Calculated properties

[r2SCAN] VNi12CuZn2 intermetallic [P4/mmm]: magnetization M = 0.27 μB/atom
[r2SCAN] TaNb2Re3 [Cmmm]: magnetization M = 0.00 μB/atom